Simulation summary

1. Ru2LaSiAs [I4mm]: DFT-HSE06 lowest zone-center optical phonon frequency (negative if imaginary) 120.8 1/cm
2. AgNa3Br3I [Pm-3m]: vdW-DF-cx atomic volume 27.4 Å³/atom